Calculated properties

compound  case  theory  remark  adsorption energy of the intact molecule, negative when bound [eV]
amorphous SiO2 with 4.1×10¹⁴ OH/cm²  bis(ethylcyclopentadienyl)ruthenium adsorbed on a full inhibitor layer of phenylphosphonic acid (bound by PhPO3H2 + OH* → PC6H6O3* + H2O; 3.4 per nm²), less one molecule per cell,, supercell area of 1.45 nm²  r2SCAN+rVV10  not checked against measurements; one patch of a glass that a learned potential made; the slab has a lower form  -0.84
amorphous HfO2 with 6.7 OH per nm²  (cyclopentadienyl)trimethoxohafnium adsorbed on a full inhibitor layer of aniline (bound by aniline + OH* → C6H6N* + H2O; 4.2 per nm²), less one molecule per cell,, 1.19 nm² cell  r2SCAN+rVV10  not checked against measurements; it binds more strongly between the inhibitors; one patch of a glass that a learned potential made  -0.98
O-covered TiN(111) (1 ML O in the sites the next N layer would occupy), 1/3 of the O carrying H  bis(ethylcyclopentadienyl)ruthenium adsorbed on a full inhibitor layer of trimethoxy(propyl)silane (bound by Si(nPr)(OMe)3 + H* → SiC5H13O2* + CH4O; 1.8 per nm²), less one molecule per cell,, supercell area of 1.62 nm²  r2SCAN+rVV10  not checked against measurements  -1.45
bare Cu(111)  bis(acetylacetonato)dicarbonylruthenium adsorbed, 1.48 nm² cell  optB88-vdW//r2SCAN+rVV10  not checked against measurements; the adsorbed molecule has a nearly broken bond  -1.38
amorphous Al2O3 with 7.2 OH per nm², carrying the product of Ru(chd)(CO)3 → Ru(chd)(CO)2* + CO  H2 adsorbed, 1.11 nm² cell  ωB97M-V//r2SCAN+rVV10  not checked against measurements; one patch of a glass that a learned potential made; the slab has a lower form  -0.13
bare Ru(0001) surface  bis(cyclopentadienyl)dimethylhafnium adsorbed on a full inhibitor layer of butanethiol (bound by BuSH → C4H9S* + ½ H2; 5.7 per nm²), supercell area of 1.57 nm²  rev-vdW-DF2//r2SCAN+rVV10  not checked against measurements  -0.48
bare W(110) surface  tetrakis(dimethylamido)hafnium adsorbed on a full inhibitor layer of aniline (bound by aniline → C6H6N* + ½ H2; 2.7 per nm²), less one molecule per cell,, supercell area of 1.48 nm²  rev-vdW-DF2//r2SCAN+rVV10  not checked against measurements  -0.88